[PBEsol on r2SCAN geometries] Ti-site B in amorphous Ti35Al15N50, sample mean, one value per site (remark: not checked against measurements; a learned potential made the glass; some hops differ from the host atom's; only 1 site gave a value; sites were chosen for an easy hop of the host's atom): activation energy offset from titanium self-diffusion by vacancy hopping (migration energy difference minus vacancy binding energy) = 0.81 eV
[DFT-r2SCAN] Ti-site Ag in amorphous Ru50Ti50, sample mean, one value per site (remark: this method missed its lab check; a learned potential made the glass; only 1 site gave a value; sites were chosen for an easy hop of the host's atom): activation energy offset from titanium self-diffusion by vacancy hopping (migration energy difference minus vacancy binding energy) = -0.50 eV
[RPBE on r2SCAN geometries] Ti-site Be in amorphous TiB2, sample mean, one value per site (remark: not checked against measurements; a learned potential made the glass; some hops differ from the host atom's; some hops end in hardly any well; sites were chosen for an easy hop of the host's atom): activation energy offset from titanium self-diffusion by vacancy hopping (migration energy difference minus vacancy binding energy) = -1.28 eV
[DFT-r2SCAN] Ti-site P in amorphous Ti42Si8N50, sample mean, one value per site (remark: not checked against measurements; a learned potential made the glass; some hops differ from the host atom's; other atoms move most in some hops; sites were chosen for an easy hop of the host's atom): activation energy offset from titanium self-diffusion by vacancy hopping (migration energy difference minus vacancy binding energy) = -0.56 eV